Computed values

Zr4PdAg3 in P4/mmm was studied in MACE-MPA-0 (machine-learned potential), where its bulk modulus equals 106 GPa.